DFT-HSE06 run on oxygen interstitial (O_i) in amorphous In-Ga oxide with In:Ga = 3:1, avg. over sites (remark: a learned potential made the glass; not checked against measurements; it may sooner change its charge at some sites; a lower hop is often missed) finished: lowest single-hop barrier (charge -2, the spare oxide ion moves on) = 0.91 eV
DFT-HSE06 run on interstitial F in amorphous In-Ga oxide (In:Ga = 1:2), mean over 6 sites with 1 In + 1 Ga around the defect's anion (remark: a learned potential made the glass; not checked against measurements; a lower hop is often missed; one hop doesn't show how mobile it is) finished: minimum single-hop activation energy for F migration, q = -1 = 1.20 eV
DFT-r2SCAN run on interstitial H in amorphous In-Ga-Sn-Zn oxide (In:Ga:Sn:Zn = 2:1:1:2), mean over sites (remark: a learned potential made the glass; not checked against measurements; in r2SCAN it would probably ionise first at some sites) finished: lowest elementary-step migration energy of metal-bound H to another metal, charge -1 = 0.95 eV
DD-PBE0 run on O vacancy capturing one H in amorphous In-W-O (In:W = 14:1), avg. over sites (remark: a learned potential made the glass; not checked against measurements; only 4 of 12 sites gave a value; in r2SCAN it would probably ionise first at some sites) finished: lowest single-hop barrier (charge +1, the O about the H rearrange) = 0.48 eV
HISS run on F_O in amorphous In-Ga-Zn-O (In:Ga:Zn = 4:2:3), avg. over sites (remark: a learned potential made the glass; not checked against measurements; a lower hop is often missed; one hop doesn't show how mobile it is) finished: minimum single-hop activation energy for F migration, q = +1 = 1.81 eV
HISS run on hydrogen interstitial (H_i) in amorphous In-Mg oxide with In:Mg = 5:1, avg. over sites (remark: a learned potential made the glass; not checked against measurements; in r2SCAN it would probably ionise first at some sites) finished: lowest elementary-step migration energy of metal-bound H to another metal, charge -1 = 0.73 eV
DFT-HSE06 run on Cl on O's site in amorphous In-Zn oxide (In:Zn = 1:5), mean over sites (remark: a learned potential made the glass; not checked against measurements; a lower hop is often missed; one hop doesn't show how mobile it is; the sites that gave a value needn't be typical) finished: minimum single-hop activation energy for Cl migration, q = +1 = 1.23 eV
HSE06 (relaxed in HSE06) run on hydrogen interstitial defect in amorphous In-Sn-Zn oxide of metal composition In:Sn:Zn = 3:1:2, avg. over sites (remark: a learned potential made the glass; not checked against measurements) finished: lowest single-hop barrier for proton transfer to another O, charge +1 = 0.61 eV
DFT-HSE06 run on V_O defect in amorphous In-Ga-Zn oxide, In/Ga/Zn = 3/2/1, O-site coordination 2 In + 1 Ga + 1 Zn, mean of 5 sites (remark: a learned potential made the glass; not checked against measurements) finished: lowest single-hop migration barrier of the vacancy in charge state +2 = 0.50 eV
DFT-r2SCAN run on interstitial oxygen in amorphous Ga2O3, avg. over sites (remark: a learned potential made the glass; not checked against measurements; a lower hop is often missed) finished: lowest single-hop barrier (charge -2, the spare oxide ion moves on) = 0.93 eV
DFT-r2SCAN run on F_O in amorphous In-Ga-Zn-O (In:Ga:Zn = 2:3:1), avg. over sites (remark: a learned potential made the glass; not checked against measurements; a lower hop is often missed; one hop doesn't show how mobile it is) finished: minimum single-hop activation energy for F migration, q = +1 = 1.53 eV
HISS run on N2 interstitial in amorphous Ga-Zn oxide with a cation ratio of Ga:Zn = 5:1, averaged over sites lining the voids (remark: a learned potential made the glass; not checked against measurements; a lower hop is often missed; one hop doesn't show how mobile it is) finished: lowest single-jump migration energy E_m of N2 (charge 0) = 1.86 eV